Formula  Symmetry  Case  Functional  Remark  Result
ZrIrCuAl  F-43m  -  hybrid DFT (HSE06)  -  D(E) averaged from about 0.2 eV below to about 0.2 eV above EF 0.603 states/eV per atom; avg. Fermi velocity vF 4.169 10⁵ m/s; Hill shear modulus 35.59 GPa; Hill-averaged Young's modulus 100.1 GPa; elastic tensor component C11 216.4 GPa; elastic tensor component C12 157.2 GPa
ordered Sc0.6Al0.4N  R-3m  +1% biaxial strain in the (0001) plane  GW (G0W0 from r²SCAN)  -  calculated smallest direct gap 2.852 eV
MgLuCu2  Fm-3m  -  HISS  -  elastic tensor component C44 24.55 GPa; isotropic Poisson ratio (VRH) 0.350; vL (polycrystal) 3.689 km/s; transverse sound velocity vt of the polycrystalline aggregate 1.772 km/s; elastic Debye temperature θD 226.5 K
Sn5Si3  Amm2  -  PET-OMAD-S (machine-learned potential)  without LO-TO splitting  highest Γ-point phonon frequency 391 1/cm